Computed values

Within DFT (r2SCAN), BeSe (#216) (in tension along [111], other stresses relaxed) is found to have a relative change in volume ΔV/V0 under 1% tensile strain of 0.7 %, a relative change in volume ΔV/V0 under 2.5% tensile strain of 1.7 %, a relative change in volume ΔV/V0 under 5% tensile strain of 3.6 %, a relative change in volume ΔV/V0 under 7.5% tensile strain of 5.4 %, a relative change in volume ΔV/V0 under 10% tensile strain of 7.5 % and a relative change in volume ΔV/V0 under 12.5% tensile strain of 9.6 %.
Within rev-vdW-DF2, CH3CH2CH3 on Pt(111) (remark: this method missed its lab check on binding energies) is found to have a ΔG_ads (harmonic approximation, 200 °C, 10 Pa) of 0.64 eV, a ΔG_ads (harmonic approximation, 300 °C, 10 Pa) of 0.86 eV and a ΔG_ads (harmonic approximation, 400 °C, 10 Pa) of 1.07 eV.
Within DFT (r2SCAN), an O vacancy near an interface of the HfO2/SiO2/Si(110) stack (0.8 Å into the amorphous SiO2 from interface 1, the upper (110) face of Si against SiO2, at a site bonded to 2 Si, Fermi level at the VBM of Si, against O2 molecules) (remark: one site in one model; not checked against measurements) is found to have a formation energy for a defect charge of +2 of 5.33 eV, a formation energy for a defect charge of +1 of 5.12 eV and a formation energy for a defect charge of 0 of 5.07 eV.
A vanadium atom occupying an In lattice site in ordered In0.25Al0.75As (#215) (an ordered alloy) was studied in hybrid DFT (HSE06) (remark: this method missed its lab check), where its highest thermodynamically stable charge state equals 0.00 e and its q_min (lowest stable charge state) equals -1 e.
Within optB86b-vdW on r2SCAN geometries, solute In atoms in Nb4N3 (#139) (rich limits set by the pure elements or spontaneous vacancies, ignoring other compounds) (remark: the same calculation in r2SCAN missed its lab check; this route is in doubt) is found to have an equilibrium activation energy for diffusion by the Nb vacancy mechanism, relative to its most stable site (Nb-rich limit) of 5.19 eV and a N-rich equilibrium activation enthalpy of diffusion via V_Nb, with its most stable site as the zero of energy of 3.17 eV.
dissociation of adsorbed HCl into Cl and H on the mixed Al/Co-terminated (110) surface of CoAl at a precoverage of 7.7 Cl per nm² (0.91 nm² cell) was studied in RPBE//rev-vdW-DF2 (remark: the saddle is mainly another motion than the bond's breaking), where its reverse reaction barrier with respect to separately adsorbed products equals 1.30 eV.
Within G0W0@ωB97X-D3(BJ)//ωB97X-D3(BJ), gaseous C2HCl3 (name: trichloroethylene) is found to have a BE of occupied level 7 (levels counted from the highest, degeneracies grouped) of 14.9 eV, a BE of occupied level 8 (levels counted from the highest, degeneracies grouped) of 16.5 eV, a BE of occupied level 9 (levels counted from the highest, degeneracies grouped) of 17.2 eV and a BE of occupied level 10 (levels counted from the highest, degeneracies grouped) of 19.1 eV.
the aqueous SiF3-OSi(OH)3 + H3PO4 reaction (Si–O cleavage, SiO2 cluster model) (6 further explicit waters, etchant at 1 mol/L, associative path) was studied in PBE0-D3(BJ)/SMD//B3LYP-D4 (remark: this method missed its lab check), where its Gibbs free energy of association of the separated reactants into the reactant complex at 25 °C equals 17.8 kJ/mol, its relative free energy ΔG of the adduct IM1 at 25 °C (separated reactants taken as zero) equals 8.3 kJ/mol, its relative free energy of TS2 at 25 °C (Si-O bond formation, separated reactants taken as zero) equals 28.7 kJ/mol, its ΔG(separated reactants → adduct Int2) at 25 °C equals 13.4 kJ/mol, its ΔG‡ for H transfer via TS3 measured from the separated reactants at 25 °C equals 31.0 kJ/mol and its Gibbs free energy of the third intermediate (adduct) relative to the separated reactants at 25 °C equals 24.1 kJ/mol.
the wet-etch cleavage of the Si–O linkage of the Si cluster SiH2(SiH3)–OH by water in aqueous medium (3 further explicit waters, in pure water, associative path) was studied in LC-ωPBE-D3(BJ)/SMD//B3LYP-D4 (remark: this method missed its lab check), where its Gibbs energy of activation at 25 °C taken as the largest increase from the reactants or any preceding minimum equals 92.8 kJ/mol and its log10(k_Eyring/s⁻¹) per bond at 25 °C in pure water equals -3.5.
Within LDA on r2SCAN+rVV10 geometries, the 6-cation-layer unsupported (101) slab of anatase TiO2 (space group I41/amd) (2×1 cell, bare, doped with 1 N for O and 1 F for O per 39 Å² cell, dopants in the middle layers) (remark: not checked against measurements) is found to have a N doping energy relative to HF and NH3 as reactants and H2O as product of 1.463 eV per N and an absolute change on doping in the vacuum-level difference between the two faces of 0.00 eV.
Within r2SCAN on HSE06 geometries, a Rh atom occupying a Sn lattice site (RhSn) in rutile SnO2 (#136) (charge +1, spin 1, about D2h symmetry, nucleus: Sn with 6 O at 2.06 to 2.07 Å, 4.77 Å from the atom with the most spin, mean of 4 alike) is found to have a spin density integrated over the atom's Voronoi cell of 0.000 electrons.
Within PBEsol on HSE06 geometries, a pair made of a Hf atom occupying a Zr lattice site and a Si atom occupying a Zr lattice site (HfZr–SiZr) in monoclinic ZrO2 (charge -1, spin 1/2, about C1 symmetry, nucleus: O with 3 Zr at 2.08 to 2.18 Å, 2.69 Å from the atom with the most spin) is found to have an isotropic hyperfine interaction with the oxygen-17 nucleus of -21.9 MHz, an A_dip(¹⁷O) (A∥ = A_iso + 2A_dip) of -2.94 MHz, a ¹⁷O quadrupole coupling constant of 0.75 MHz and a spin density integrated over the atom's Voronoi cell of 0.037 electrons.